Calculated properties

With LDA, we obtain for the (100) surface of Ta2W (Fmmm) (4.8 Å film) a vacuum work function of 3.39 eV.
Calculations on the (100) surface of ZrGe (Pnma) (14.0 Å film) with PBEsol yield a vacuum work function of 2.81 eV.
Calculations on Ti₂GaAl(110) surface (Pmmm, no. 47) (6.9 Å film) with PBE yield a vacuum work function of 4.29 eV.
Calculations on Hf₂Zr₃C₂N₃(010) surface (Immm, no. 71) (4.6 Å film) with PBE yield a vacuum work function of 2.10 eV.